First-principles data

* LaCoO3 (C2/c): r²SCAN, with a whole hole first peak of the O K edge with a whole hole 528.7 eV, first inflection of the O K edge with a whole hole 528.3 eV, tallest peak of the O K edge with a whole hole 534.4 eV
* TiRuO4 (Cmmm): r²SCAN, with a whole hole (remark: may be 1 to 2 eV off in a magnet with no gap) first peak of the O K edge with a whole hole 530.7 eV, first inflection of the O K edge with a whole hole 529.3 eV, tallest peak of the O K edge with a whole hole 533.2 eV